First-principles data

Q: What does AM05 give for cubic Cu₃BeTe₄ (space group P-43m, No. 215)?
A: The formation enthalpy is -0.05 eV atom⁻¹.